- (0001) face of wurtzite-structure ZnO after hydroxylation, carrying 5.6 OH bridges per nm², Zn atom (in C2H5OZn; bonded to O, and to 2 O of the surface) of the adsorbed product of the step O-ZnEt* + H2O2 → O-Zn(OEt)* + H2O (earlier: ZnEt2 binds at O-H and loses Et as C2H6), adsorbed at a surface density of 0.92 × 10¹⁴ per cm²: r2SCAN ΔSCF on r2SCAN+rVV10 geometries (remark: its lab check passed, but had no case like this; the slab has an unscreened polarization field; the product may have lower forms) final-state (screening) part of the Zn 2p3/2 shift (relative to the substrate's own line) 0.16 eV
- 3C-gallium monophosphide, N_P–H_i complex, net charge -1 e: r²SCAN (remark: such values missed their lab check, which had only other elements; one k-point can split like atoms by about 0.3 eV) initial-state P 2p binding-energy shift from the perfect crystal (mean over 3 atoms 4.6 Å from the defect's centre) -0.27 eV
- hydroxylated (0001) surface of hexagonal La2O3 with 10.0 OH groups per nm², reaction O-TaCl4* + H2O → O-TaCl3(OH)* + HCl (co-reactant's ligand exchange; following O-H* + TaCl5 → O-TaCl4* + HCl; the grafted Ta is bonded to two O of the surface; one surface proton has also moved), A = 1.20 nm² per surface cell: r2SCAN+rVV10 zero-point correction to the reaction energy (from the separated reactants to the separated products) -0.07 eV
- (Al, Mo) co-doped monoclinic Hf0.5Zr0.5O2 (P21/c) with 12.5% Al and 6.25% Mo on the cation sites, zero pressure, one Hf13Zr13Al4Mo2O64 SQS: r2SCAN+rVV10 (remark: not checked against measurements) mean optical permittivity 4.77
- In_i near the a-Al2O3/a-InGa3Zn2O8 interface, on the a-Al2O3 side, 4.9 Å from interface 2, bonds to O: 5 at charge +3, 2 at charge +1: HISS (remark: one site in one model; includes a wider rearrangement of the stack; the defect moves or rebonds away from this site; the same calculation in HSE06 missed its lab check) transition level above valence band of amorphous InGa3Zn2O8 (+3/+1) 3.76 eV
- polar Pca2₁ Hf0.5Zr0.5O2 with anion-site N at 3.12% and charge-compensating O vacancies at 1.56% of the O sites, coherently strained (111) film, -2% biaxial, disorder represented by one Hf16Zr16O61N2 quasirandom cell, single ferroelectric domain, 1-axis long, 3-axis parallel to the fluorite-referenced polarization: r2SCAN+rVV10 (remark: not checked against measurements) elastic constant C44 88 GPa, elastic constant C55 95 GPa, elastic constant C66 129 GPa
- diamond cubic elemental silicon, Au_Si–Sb_Si complex, charge +1, spin 1/2, about Cs symmetry, nucleus: Si with 3 Si at 2.32 to 2.35 Å and 1 Au at 2.42 Å, with the most spin: r2SCAN on HSE06 geometries (remark: the ground state is unsure) net spin on the atom (in its Voronoi cell) 0.242 electrons
- Al3Hf (I4/mmm), substrate-free layer, 1.88 nm thick, parallel to the (101) plane, D022, 21 layers thick, both faces Al-terminated, termination plane 0.90 Å over the next Al layer: PBEsol on rescaled r2SCAN geometries (remark: partly reconstructed from the ideal cut) density of states at the Fermi level 0.284 states/(eV atom)
- polar orthorhombic Hf0.5Zr0.5O2 (space group Pca2_1) with 9.38% of the cations replaced by Sc and 9.38% by V, zero pressure, one Hf13Zr13Sc3V3O64 SQS: r2SCAN+rVV10 volume per cation site 33.33 Å³, mean polar displacement of the anions from their fluorite sites 0.241 Å
- diffusion of the pair of substitutional Ti and a vacancy on Al sites along the (211) twin boundary in θ-CuAl2: RPBE (remark: not checked against measurements; a lower path may exist) migration barrier (along [01-1]) 1.19 eV, migration barrier (in the plane, perpendicular to [01-1]) 1.19 eV, migration barrier in the easiest direction minus the bulk's -0.14 eV, migration barrier in the easiest direction minus the bulk's, plus the segregation energy -0.44 eV
- aqueous cleavage of the In-O bond of In(OH)2(H2O)-OZn(OH)(H2O)2 (a cluster model of an oxide of In, Ga, Zn or Sn, such as IGZO or ITO) by water, model with 3 extra explicit waters, bond hydrolysis in pure water: PBE0-D3(BJ)/SMD//B3LYP-D4 (remark: this method missed its lab check; the change with temperature is unreliable; the metal has fewer neighbors than in many solids, so may react far more easily than its film; the metal may hold too few waters; ωB97M-V's barriers on metals are below measured ones; forms with a further bridge, which can be much lower, were left out) log10 of the Eyring rate per bond in s⁻¹ (80 °C, in pure water) 6.8, log10 of the Eyring rate per bond in s⁻¹ (160 °C, in pure water) 6.8
- Nb3Al (triniobium aluminide) (Pm-3n), substrate-free layer, 1.5 nm thick, parallel to the (100) plane, 11-layer slab, Al/Nb-terminated on both sides, transport along the lower-conductivity in-plane <100> direction at 300 K: PBEsol + non-self-consistent spin-orbit coupling on rescaled r2SCAN geometries (remark: not checked against measurements; functionals differ widely on its moments) ballistic conductance per width 7.47 G₀/nm, ballistic conductance per cross-sectional area 0.390 ×10¹⁵ S/m², ratio to the bulk's ballistic conductance per area 0.432, ratio to the bulk's conductivity (at the same constant relaxation time) 0.238
- reaction Si2H6* → SiH3SiH2* + H* on Si-terminated MnP-type RhSi(011) (axes b < a < c) precovered with 4.4 CH2CHCH2 per nm², in-plane cell area 1.58 nm²: harmonic transition-state theory on rev-vdW-DF2 (remark: this method missed its lab check on clean surfaces' barriers; the barrier may be too high, as the path starts above the reactants' lowest state; the layer rearranges into a higher form than its reference, and a lower one may exist; the saddle is mainly another motion than the bond's breaking) log10 of the reaction probability per collision from the gas (300 °C, if the layer doesn't block it) -11.7
- the gas-phase protolysis Si(CH3)2(N(CH3)2)(NH2) + NH3 → Si(CH3)(N(CH3)2)(NH2)2 + CH4: transition-state theory with Eckart tunneling on PW6B95-D3(BJ)//ωB97X-D3(BJ) (remark: the same calculation in ωB97M-V missed its lab check on rates) log10 of the rate constant in cm³ molecule⁻¹ s⁻¹ (100 °C, high-pressure limit) -41.9, log10 of the rate constant in cm³ molecule⁻¹ s⁻¹ (200 °C, high-pressure limit) -36.1, log10 of the rate constant in cm³ molecule⁻¹ s⁻¹ (300 °C, high-pressure limit) -32.3, log10 of the rate constant in cm³ molecule⁻¹ s⁻¹ (400 °C, high-pressure limit) -29.5
- N in-diffusion at Al/Ru-terminated RuAl(110), starting at the energetically preferred surface site and ending at the preferred site in the first 2.15 Å below the surface, 1.3 N atoms/nm²: rev-vdW-DF2 (remark: not checked against measurements) overall barrier (without zero-point energy) 1.44 eV, zero-point correction to the barrier -0.01 eV, rate prefactor (300 °C) 6.2e+12 s⁻¹
- SiO2 layer on Si0.75Ge0.25(110) strained to match silicon in-plane, Si dangling bond (backed by three Si, a centre of the Pb family) near the interface, 0.7 Å into the Si0.75Ge0.25 from interface 2, total charge 0, reaction: Si• + HF → Si-F + H: r²SCAN (remark: one path at one site in one model; the released atom ends up bonded, not free; not checked against measurements) forward barrier 0.94 eV, reverse barrier 1.23 eV, reaction energy (final less initial state) -0.29 eV
- aqueous oxidation of the Si-Si bond of SiH3-SiH3 (a cluster model of silicon) by H2O2 with HCl, 3 more explicit waters, c(etchant) = 1 mol/L, etchant preassembled, oxidation in multiple steps: r2SCAN-D4/SMD//B3LYP-D4 (remark: this method missed its lab check; the vibrations don't confirm a saddle) Gibbs energy barrier at 25 °C (largest rise from the reactants or any minimum reached first) 130.6 kJ/mol, log10 of the Eyring rate per bond in s⁻¹ (25 °C, 1 mol/L of preassociated etchant) -10.1
- SiO2(101) (α-cristobalite, 4.9 single silanols/nm²), band of the O-H stretch of weakly hydrogen-bonded OH bonded to Si (the 2nd highest in wavenumber of 3 such; one mode per cell) at the reacting site after the step Hf-O-H* + TiCl4 → Hf-O-TiCl3* + HCl (earlier: HfCl4 binds at O-H and loses Cl as HCl, then H2O replaces the grafted group's Cl with OH, releasing HCl (three times)), in-plane cell area of 1.6 nm²: r2SCAN+rVV10 (remark: such values missed their lab check in r2SCAN+rVV10; the product may have lower forms; rough for a hydrogen-bonded group) anharmonic wavenumber (Morse estimate) 3525 cm-1
- single Cl atom on free-standing graphene with a divacancy whose 4 edge carbons are substituted by N, atom at the site where it lands: r2SCAN+rVV10 (remark: within the noise) harmonic wavenumber of the guest with the sheet held still (2nd highest mode) 88 cm-1, harmonic wavenumber of the guest with the sheet held still (3rd highest mode) 59 cm-1
- corundum (aluminum(III) oxide), C_O–Cl_O complex, charge 0, spin 1/2, about C1 symmetry, nucleus: Al with 5 O at 1.89 to 2.06 Å and 1 C at 1.91 Å, 1.91 Å from the atom with the most spin: DD-PBE0 on HSE06 geometries quadrupole coupling eQVzz/h of ²⁷Al -14.1 MHz, net spin on the atom (in its Voronoi cell) 0.015 electrons
- GaN (gallium mononitride) (P6_3mc), Ga recoil, wurtzite lattice, 4 N nearest neighbours, simulation cell of 192 atoms at 0 K, initial velocity at roughly 3° to [11-20] and 33° to the direction towards a bonded neighbour, along a line passing 0.2 Å from the Ga atom 3.2 Å in front: r2SCAN molecular dynamics (remark: not checked against measurements; the pseudopotentials are a few % off in the closest collision; from the kinematics of one head-on collision with a free atom) minimum Xe ion energy to give the threshold recoil (for any lasting damage) 78.1 eV, minimum electron energy to give the threshold recoil (for any lasting damage) 1090 keV
- GaAlAs2 (P-4m2) with Cd on 12.5% of the Al sites (1.4×10²¹ cm⁻³), ordered alloy, periodic array of neutral dopants, at the undoped r2SCAN lattice, no spin-orbit coupling: LAK on r2SCAN geometries (remark: the same calculation in HSE06 missed its lab check; the mass is rough, as the band is strongly mixed) optical effective mass of the holes 0.553 m_e, unscreened plasma energy 1.85 eV
- Al2Sc (Fd-3m), substrate-free layer, 0.5 nm thick, parallel to the (100) plane, 5-atomic-layer slab with two Al-terminated surfaces: RPBE on rescaled r2SCAN geometries density of states at the Fermi level 0.406 states/(eV atom)
- zinc-blende carborundum, Sc_Si center, ground-state configuration in each charge state: r²SCAN (remark: not checked against measurements) transition level above valence band (0/-1) 0.29 eV, pressure coefficient of the transition level's height above the valence band (0/-1) 4 meV/GPa, pressure coefficient of the transition level's depth below the conduction band (0/-1) -6 meV/GPa [experimental value: SiC (6H, P63mc): defect level above the valence band 0.24 eV (for Sc, acceptor)]
- zinc-blende SiGe, Nb_Si center, alloy with ordered site occupancies, energetically preferred defect structure taken separately for each charge: HSE (remark: not checked against measurements) transition level above the valence band top at a hydrostatic volume change of -1.5% (0/-1) 0.451 eV, transition level above the valence band top at a hydrostatic volume change of +1.5% (0/-1) 0.440 eV, transition level above the valence band top at -2% biaxial strain in the (001) plane in the most favourable orientation (0/-1) 0.430 eV, transition level above the valence band top at +2% biaxial strain in the (001) plane in the most favourable orientation (0/-1) 0.304 eV, transition level above the valence band top at -1% strain under uniaxial stress along [110] in the most favourable orientation (0/-1) 0.396 eV, transition level above the valence band top at +1% strain under uniaxial stress along [110] in the most favourable orientation (0/-1) 0.411 eV
- Ta2C (ditantalum carbide) (P-3m1), V_Ta–F complex: RPBE on rescaled r2SCAN geometries (remark: not checked against measurements) log10 of the vacancies per host atom needed to trap half of the F (100 °C) -40.1, log10 of the vacancies per host atom needed to trap half of the F (400 °C) -22.6, log10 of the vacancies per host atom needed to trap half of the F (800 °C) -14.4
- O vacancy near the interface of HfO2/SiO2 on Si(001) (model 2), interface 3, second contact of SiO2 with HfO2, 2.8 Å into a-SiO2, site coordinated by 2 Si: HISS (remark: one site in one model; shallow levels aren't counted) stable charge across the gap of Si 0.00 e
- MoC (molybdenum monocarbide) (P-6m2), Be impurity, element-rich limits at μi = μi(pure element) or where a vacancy formation energy reaches zero, other compounds neglected: r²SCAN (remark: this method missed its lab check) equilibrium activation energy of diffusion by Mo vacancies, from its most stable site (Mo-rich) 11.76 eV, equilibrium activation energy of diffusion by C vacancies, from its most stable site (Mo-rich) 6.17 eV, equilibrium activation energy of diffusion by Mo vacancies, from its most stable site (C-rich) 10.90 eV, equilibrium activation energy of diffusion by C vacancies, from its most stable site (C-rich) 7.02 eV
- the aqueous cleavage of the Al-N bond of AlF2(H2O)-NHAl(OH)2(H2O) (a cluster model of AlN) by HF with H3O⁺, 3 further explicit waters, etchant at 1 mol/L, its parts already together, a path on which the metal first binds the new group: PBE0-D3(BJ)/SMD//B3LYP-D4 (remark: this method missed its lab check; the change with temperature is unreliable; the metal has fewer neighbors than in many solids, so may react far more easily than its film; the metal may hold too few waters; ωB97M-V's barriers on metals are below measured ones; forms with a further bridge, which can be much lower, were left out) log10 of the Eyring rate per bond in s⁻¹ (80 °C, 1 mol/L of preassociated etchant) 5.6
- aqueous cleavage of the Si-Si bond of SiH(OSiH3)(SiH3)-SiH3 (a cluster model of silicon's native oxide) by acid hydrolysis with H3O⁺, 3 extra explicit H2O, [etchant] = 1 M, direct route, no adduct: DLPNO-CCSD(T)/CBS//B3LYP-D4 plus ωB97M-V/SMD solvation (remark: this method missed its lab check; probably too high, as the hydronium must stay beside the bond) Gibbs energy barrier at 25 °C (largest rise from the reactants or any minimum reached first) 180.2 kJ/mol, log10 of the Eyring rate per bond in s⁻¹ (25 °C, 1 mol/L of etchant) -18.8
- gaseous S(NEtMe)2, name: bis(ethylmethylamido)sulfur: PBE0-D3(BJ)//ωB97X-D3(BJ) (remark: not checked against measurements; the ion is at best metastable) adiabatic electron affinity (the anion is in loosely held pieces) -0.39 eV, anion vertical detachment energy (the anion is in loosely held pieces) 1.89 eV
- association complex formed by Hf(C2H5)F3 and Zn(C2H5)2 in the gas phase before they exchange ligands to yield Hf(C2H5)2F2 and Zn(C2H5)F, spin singlet: PW6B95-D3(BJ)//ωB97X-D3(BJ) (remark: not checked against measurements) enthalpy at 298 K relative to the separated reactants -27.6 kJ/mol